rev-vdW-DF2 gives CH₃C(CH₂)C(CH₂)CH₂* → CH₃C(CH)C(CH₂)CH₂* + H* on Ru(101̄5) a stretched C-H bond length in the TS geometry (bond breaking) of 1.62 Å, a ν‡ (magnitude of the imaginary frequency, fixed slab) of 845 cm-1, a net atomic Bader charges summed over the adsorbate in the transition state of -0.61 e and a ZPVE correction to the forward barrier height of -0.13 eV.
optB88-vdW//rev-vdW-DF2 predicts that the elementary step Al(N(CH₃)₂)(acac)_ad → Al(acac)_ad + N(CH₃)₂_ad on the Al/Ni-terminated (110) face of NiAl (acac: acetylacetonate) (remark: this method puts whole depositions too far uphill) has a ΔE_rxn (species adsorbed separately) of 1.08 eV.